First-principles data

Crystal & Symmetry & Case & Theory & Result \\
\hline
CuSi₂Sr & P2₁/m & - & PBEsol & density of states within about 0.4 eV of the Fermi level 0.351 states/eV per atom \\
alpha-OsP₄ & P2₁/c & (010) slab, slab thickness = 14.0 Å & HISS & ionization potential 6.12 eV \\
Al₃In₂N₅ & C2 & (100) slab, slab thickness = 10.9 Å & PBEsol & ionization potential 4.11 eV \\
CaMg4Au2 & P42/mnm & - & PBEsol & density of states within about 0.4 eV of the Fermi level 0.424 states/eV per atom; shear modulus (Hill average) 24.41 GPa; Young's modulus (Hill average) 63.72 GPa; elastic constant C11 73.19 GPa; elastic constant C12 36.59 GPa; elastic constant C13 48.44 GPa \\
CaHf₂Ni₉ & R-3m & neutral Hf-on-Ni antisite (site 2 of 3), 36-atom host supercell & r²SCAN & mean outward shift of the defect site's first shell of neighbours 0.104 Å; largest shift of a host atom 0.236 Å \\
Ca₄SeTe₃ & Cmmm & substitutional As on the Se site, on 1 of 4 sublattice sites & PET-MAD-S 1.6+D3(BJ) (machine-learned potential) & substitution energy 2.36 eV \\
AlGa₃Zr₃ & C2/m & (001) slab, slab thickness = 12.6 Å & r²SCAN & mean distance to the nearest neighbour 2.628 Å; distance between the film's outermost nuclei 10.98 Å; shortest distance between two atoms 2.473 Å \\
Pt₇Sn & Fm-3m & substitutional Ni on the Pt site (next to 12 Pt), on 1 of 28 sublattice sites & PBEsol & density of states within about 0.4 eV of the Fermi level 1.011 states/eV per atom; spin polarisation near the Fermi level -5.80 %; largest spin moment on one atom 0.764 μB \\